r2SCAN predicts that Rb2CaV4O12 [I-4, No. 82] has a largest local magnetic moment (spin contribution) of 0.000 μ_B.